DFT results

1. KCaP (space group P4/nmm): GGA-PBE density 1.92 g/cm³, energy above competing phases -58 meV/atom, cohesive energy 2.90 eV/atom